First-principles data

Calculations on V on Sc's site in Sc(TeO3)F [Pnna] (site 4d at 0.07 0.25 0.25) with r²SCAN with HSE06 band edges yield a number of unpaired electrons (q = +2) of 0.00, a number of unpaired electrons (q = +1) of 1, a number of unpaired electrons (q = 0) of 2 and a number of unpaired electrons (q = -1) of 3.
Calculations on W on Ta's site in AgTaS3 [Cmcm] with r²SCAN with HSE06 band edges yield a number of unpaired electrons (q = +1) of 0.00 and a number of unpaired electrons (q = 0) of 1.